{"compound": "amorphous SnO2", "method": "r2SCAN", "remark": "a learned potential made the glass", "average Sn-O bond length [Å]": 2.082}